| Crystal | Space group | Theory | Result |
|---|---|---|---|
| RuCo4Rh4 | Cm | DFT (PBEsol) | mean separation ⟨d⟩ between rhodium and its 12 closest neighbors 2.587 angstrom; mean separation ⟨d⟩ between cobalt and its 12 closest neighbors 2.572 angstrom |
| orthorhombic RhIr3Ru2Zr2 | Fmmm, no. 69 | r2SCAN meta-GGA | mean separation ⟨d⟩ between rhodium and its 12 closest neighbors 2.793 angstrom |
| orthorhombic Rh5CoMo2 | Amm2, no. 38 | DFT (PBEsol) | mean separation ⟨d⟩ between rhodium and its 12 closest neighbors 2.669 angstrom |
| Ru4Ir3RhCo6 | Pm | DFT (PBEsol) | mean separation ⟨d⟩ between rhodium and its 12 closest neighbors 2.607 angstrom; mean separation ⟨d⟩ between iridium and its 12 closest neighbors 2.622 angstrom |